Computed values

## gaseous SiCl3(NMe2), name: trichloro(dimethylamino)silane
binary-encounter-Bethe (BEB) theory on Hartree-Fock orbitals with an ωB97M-V threshold results
remark: not checked against measurements
total electron-impact ionization cross section at 10 eV: 0.111 Å²
total electron-impact ionization cross section at 12 eV: 0.398 Å²
total electron-impact ionization cross section at 15 eV: 1.78 Å²
total electron-impact ionization cross section at 20 eV: 5.99 Å²
total electron-impact ionization cross section at 30 eV: 12.2 Å²
total electron-impact ionization cross section at 50 eV: 17.5 Å²

## amorphous WO3 with 4.1 OH per nm² (a model of tungsten's native oxide), dichlorobis(cyclopentadienyl)hafnium adsorbed, 1.46 nm² cell
transition-state theory on r²SCAN+rVV10 results
remark: not checked against measurements; one patch of a glass that a learned potential made
Arrhenius activation energy for molecular desorption (250 °C): 0.91 eV
log10 of the pre-exponential factor for molecular desorption in s⁻¹ at 250 °C: 17.9
log10(k<sub>des</sub>/s⁻¹) for molecular desorption at 150 °C: 6.9
log10(k<sub>des</sub>/s⁻¹) for molecular desorption at 250 °C: 9.1
log10(k<sub>des</sub>/s⁻¹) for molecular desorption at 350 °C: 10.5
log10(k<sub>des</sub>/s⁻¹) for molecular desorption at 450 °C: 11.4

## bare Co(0001) slab, reaction Ru(tmm)(CO)3 → C7H5O3Ru* + H* (by C-H scission; Ru(tmm)(CO)3 = tricarbonyl(trimethylenemethane)ruthenium) at a full inhibitor layer of ethanol (bound by EtOH → C2H5O* + ½ H2; 5.4 per nm²), 1.47 nm² supercell, gas pressure 10 Pa
transition-state theory on rev-vdW-DF2//r²SCAN+rVV10 results
remark: not checked against measurements; an unconfirmed saddle; assumes that the H is carried off; the inhibitors move aside, over an unknown barrier; with estimated vibrations
log10 of the site-normalized net reaction rate in s⁻¹ at 150 °C, with competing channels neglected: -15.2
log10 of the site-normalized net reaction rate in s⁻¹ at 250 °C, with competing channels neglected: -12.6
log10 of the site-normalized net reaction rate in s⁻¹ at 350 °C, with competing channels neglected: -10.8

## pristine TiN(100), reaction CoCp(CO)2 → Co(CO)2* + C5H5* (CoCp(CO)2 = dicarbonyl(cyclopentadienyl)cobalt), 1.16 nm² supercell, gas pressure 10 Pa
transition-state theory on r²SCAN+rVV10 results
remark: this method missed its lab check on sticking probabilities; a higher saddle may lie on the way; a lower path may exist; the adsorbed molecule has a nearly broken bond; the saddle may be that of another motion
Arrhenius E<sub>a</sub> of the reaction from the adsorbed state at 250 °C: 1.25 eV
log10 of the prefactor of the reaction from the adsorbed state in s⁻¹ at 250 °C: 12.5
log k (base 10, k in s⁻¹) for the surface reaction from the adsorbed state at 250 °C: 0.4
log₁₀ of the forward reaction rate per surface site (s⁻¹) at 250 °C, back reaction ignored: 0.4

## reaction P(SH)<sub>3</sub>(g) → P(SH)<sub>2</sub>(g) + SH(g)
CCSD(T)//ωB97X-D3(BJ) results
remark: not checked against measurements
bond dissociation energy (BDE) at 0 K: 2.56 eV

## rhombohedral lanthanum aluminium oxide, aluminum-site silicon, q = +1
r2SCAN results
remark: such values missed their lab check
O 1s ΔBE (initial state, defective minus perfect crystal, 6-atom average at 1.8 Å from the defect center): 0.48 eV

## InGaZnO<sub>4</sub> (indium gallium zinc oxide) [P2/m], complex of a gallium vacancy defect and hydrogen in an interstitial position, cation-ordered structure, total magnetic moment 1 μB for q = -1 and 0 μB for q = -2
r2SCAN results
remark: one charge is never the lowest (negative U)
ΔQ (-1/-2): 1.50 amu^½ Å
maximum atomic displacement between charge states -1 and -2: 0.12 angstrom

## methylated a-SiO<sub>2</sub> representing SiOCH, with surface densities of 2.8 nm⁻² for Si-CH<sub>3</sub> and 1.4 nm⁻² for OH, reaction Ru(tmm)(CO)3 → Ru(tmm)(CO)2* + CO (Ru(tmm)(CO)3 = tricarbonyl(trimethylenemethane)ruthenium) at a full inhibitor layer of pivalic acid (bound by tBuCOOH + OH* → C5H9O2* + H2O; 0.7 per nm²), 1.45 nm² surface unit cell
r²SCAN+rVV10 results
remark: not checked against measurements; a spectator ligand has slipped on or left its metal; from a constrained structure, not a true saddle; one patch of a glass that a learned potential made; the constraint may raise the top; the slab may have a lower form; the true top may be higher
transition-state level, with the zero of energy at the separated reactants: 1.81 eV
surface reaction barrier starting from the adsorbed state: 2.36 eV
E<sub>TS</sub>(inhibited) − E<sub>TS</sub>(uninhibited), each at its best site: 0.61 eV

## bare monoclinic HfO<sub>2</sub>(-111) substrate, ordered monolayer of the amine C8H19N (R-NH2 → RNH2*, R = octyl), areal density 4.58 nm⁻², 2-molecule supercell
rev-vdW-DF2 results
remark: this kind of calculation missed its lab check; such changes were mostly too negative
work function shift ΔΦ on coating (vacuum-level step, excluding band bending): -2.72 eV

## CHCOH(ads) → CCOH(ads) + H(ads) on the Ru(0001) surface
rev-vdW-DF2 results
remark: this method missed its lab check
barrier height from the adsorbed reactant to the transition state: 0.74 eV
transition-state energy relative to the gas-phase reactant: -2.92 eV

## [Pd(OH)(H<sub>2</sub>O)<sub>3</sub>]+ in aqueous media, singlet square-planar complex
ωB97M-V/SMD//B3LYP-D4 with no outer waters results
Wiberg bond order of the Pd–hydroxide bond: 0.58
smallest WBI between Pd and a coordinated water molecule: 0.23
WBI_max(Pd–OH₂): 0.29

## amorphous InGaZnO_x (In/Ga/Zn molar ratio 4/2/3), H atom (of a hydroxyl; nearest O at 0.972 and 2.64 Å; its O has In at 2.20 Å (which has 5 O), In at 2.25 Å (5 O)) at an O vacancy holding two H (charge +2; as one H on metal and a hydroxyl; the missing O was bonded to 4 In; nearest metals In at 2.1 Å, In at 2.3 Å, In at 2.6 Å, In at 2.6 Å and In at 3.3 Å)
r2SCAN results
remark: such values missed their lab check, which had only other elements; a learned potential made the glass
²H C_Q: 0.286 MHz
asymmetry parameter of the nuclear quadrupole interaction: 0.04

## tetragonal polymorph of ZrO<sub>2</sub> (P42/nmc), film constrained in plane to the (111) net of the polar phase, biaxially strained by -1%, in its own energetically favored orientation
r²SCAN+rVV10 results
average Bader charge per Zr atom: 2.70 e
average Bader charge per O atom: -1.35 e

## HCHO(ads) → HCO(ads) + H(ads) on the Mo(111) surface
harmonic transition-state theory on optB88-vdW//rev-vdW-DF2 results
remark: the same calculation in rev-vdW-DF2 missed its lab check on barriers
log10 k<sub>f</sub>(200 °C) in s⁻¹: 8.3
log10 k<sub>f</sub>(300 °C) in s⁻¹: 9.2
log10 k<sub>f</sub>(400 °C) in s⁻¹: 9.8
log10 of the reverse rate coefficient in s⁻¹ per surface site at 300 °C, for unit coverages of the reacting species: 8.4
log10 of the reactive uptake coefficient per gas-surface collision at T = 300 °C: 0.0

## first transition state in the aqueous oxidation of the Si-C bond of SiF3-CH3 (a cluster model of a low-k organosilicate) by H2O2, 3 further explicit waters, etchant at 1 mol/L, multistep oxidation; at this point: Si-O forms and H transfer
ωB97M-V/SMD//B3LYP-D4 results
Wiberg index of the scissile Si–C bond to the leaving group: 0.78
partial charge on the central Si from IAO population analysis: 1.92 e
IAO partial charge of the leaving carbon atom: -0.94 e
Wiberg index for the partially formed Si-O bond: 0.43

## interfacial Si dangling bond (C₃ back-bonds) at nitrided SiO<sub>2</sub> on polar 4H-SiC, 0.7 Å into the 4H-SiC from interface 1, the Si face, (0001), of 4H-SiC against nitrided SiO2, total charge 0, reaction: Si-H + H′2 → Si-H′ + HH′
HISS results
remark: one path at one site in one model; the same calculation in HSE06 missed its lab check
ΔE‡ (forward): 2.61 eV
reverse barrier: 2.61 eV
reaction energy: 0.00 eV

## gaseous WO2F, 10 Pa in N<sub>2</sub> diluent (100 Pa)
unimolecular rate theory on r²SCAN-D4//PBE0-D3(BJ) results
remark: the same calculation in ωB97M-V missed its lab check on main-group rates
log10 of the upper-bound overall first-order rate of one-step unimolecular decomposition in s⁻¹ at 100 °C: -71.2
log10 of the upper-bound overall first-order rate of one-step unimolecular decomposition in s⁻¹ at 200 °C: -53.3
log10 of the upper-bound overall first-order rate of one-step unimolecular decomposition in s⁻¹ at 300 °C: -41.8
log10 of the upper-bound overall first-order rate of one-step unimolecular decomposition in s⁻¹ at 400 °C: -33.7

## single N<sub>2</sub> molecule in an interstitial position in amorphous 1:2 In-Ga oxide, vs. gas-phase N<sub>2</sub>, Fermi level set to the CB edge, site by a void, relaxed structure for q = 0: N<sub>2</sub> molecule, r(N–In) = 2.56 Å at one end, no N–metal bond at the other
DD-PBE0 results
remark: a learned potential made the glass; not checked against measurements; without dispersion; one site in one model
formation energy at charge 0: 1.24 eV

## organosilicate glass (SiCOH) with two methyl groups to three Si (modelled as Si27C18O45H54), reaction Si-CH3 + NH3 → Si-NH2 + CH4 of one molecule with one Si-CH3 bond, at one 1.83 Å bond picked for a low transition state, with the attacked Si bonded to 3 O and 1 C, and the leaving C to 3 H and 1 Si at angles of 110°, 110° and 113° to the bond
transition-state theory on r²SCAN+rVV10 results
remark: not checked against measurements; the glass is a bond-switching model; no tunnelling or back reaction
log10(A/s⁻¹) at 900 °C (ZPE term included in A): 13.9

## single gas-phase pair of neutral Na and Ti atoms, pair energy minus the sum of the isolated-atom energies, lowest state found
scalar-relativistic r²SCAN results
remark: not checked against measurements; r2SCAN's free Ti atom has a configuration that isn't the lowest in CCSD(T)
interatomic potential at 0.7 Å: 190.8 eV
interatomic potential at 0.8 Å: 125.8 eV
interatomic potential at 0.9 Å: 86.40 eV
interatomic potential at 1 Å: 59.05 eV
interatomic potential at 1.1 Å: 39.50 eV
interatomic potential at 1.2 Å: 26.25 eV

## perovskite SrHfO3 with 1 Mg for Hf and 2 La for Sr in 8 formula units, lowest arrangement found, stress-free, space group P1, pseudocubic axes a ≤ b ≤ c
PBEsol results
remark: not checked against measurements
unit-cell edge length a: 4.055 angstrom
cell length b: 4.061 angstrom
length of lattice vector c: 4.061 angstrom
V/Z: 66.87 Å³
average bond angle at anions shared by neighboring octahedra: 154.3 °
largest cell-angle deviation Δθ<sub>max</sub> from 90°: 0.7 °

## CuAu-ordered GaAlAs<sub>2</sub>, gallium-site gold, ordered alloy, elemental reference states for all atomic chemical potentials
rev-vdW-DF2 with HSE06 band edges results
remark: not checked against measurements
energy of defect formation with the Fermi level at the gap centre: 2.06 eV
q minimizing the formation energy E<sub>f</sub>(q) at E<sub>F</sub> = E<sub>g</sub>/2 above the VBM: -1 e

## gas-phase reaction TaEtF4 → TaHF4 + C2H4
PBE0-D3(BJ) results
remark: not checked against measurements; the saddle lies below the separated products
one-step activation enthalpy at 298 K: 147.0 kJ/mol
activation entropy ΔS‡ at T = 298 K and p = 1 bar for a single step: -17 J/(mol K)

## gaseous NiHCl
ωB97M-V//PBE0-D3(BJ) results
remark: the program warned about an electronic state
E<sub>BS</sub>(M<sub>S</sub> = 0) − E(S = 1): 49.5 kJ/mol